Calculated properties

PBEsol+SOC predicts that Nb2MnFeIr2Al2 (P-4m2, #115) ((001)-plane biaxial strain: -0.75%) has a net spin moment of 0.1 Bohr magnetons per atom.

hybrid DFT (HSE06) gives MnFe8Pt3 (Pmmm) (remark: not the ground state; doubtful: it relaxed to a cell whose proportions differ from the given one's by over 8%) a net spin moment of 2.5 Bohr magnetons per atom.

DFT-LDA gives intermetallic Fe3Co (Cmmm, #65) a net spin moment of 2.2 Bohr magnetons per atom. Experiment gives Fe3Co (phase not stated) a saturation moment per atom of 2.5 μB (approximate peak value of Fe-Co alloys near this composition).

DFT-LDA gives intermetallic FePt2Ag (P4/mmm, #123) a net spin moment of 0.8 Bohr magnetons per atom.

vdW-DF-cx gives the magnesium manganese lead oxide MgMn2PbO6 (R3, #146) a net spin moment of 0.6 Bohr magnetons per atom.

OFR2 gives the hafnium vanadium tin sulfide HfVSn2S8 (P3m1, #156) (ferromagnetic) a net spin moment of 0.1 Bohr magnetons per atom.

DFT-LDA predicts that intermetallic Fe5Hg (Cmmm, #65) has a net spin moment of 2.1 Bohr magnetons per atom.

BEEF-vdW predicts that intermetallic Mn2Fe2Al7 (C2/m, #12) has a net spin moment of 0.6 Bohr magnetons per atom.

optB86b-vdW predicts that the uranium iron phosphide UFe2P2 (P4/nmm, #129) ((001)-plane biaxial strain: +1%) has a net spin moment of 0.1 Bohr magnetons per atom.

DFT-LDA gives NpOI (P4/nmm) a net spin moment of 1.3 Bohr magnetons per atom.

HSE03 predicts that intermetallic Mn2FeCo (Imm2, #44) has a net spin moment of 2.9 Bohr magnetons per atom.

DFT (r2SCAN) gives V3Zn (Pm-3m) (on the lattice of V3Ag) a net spin moment of 0.4 Bohr magnetons per atom.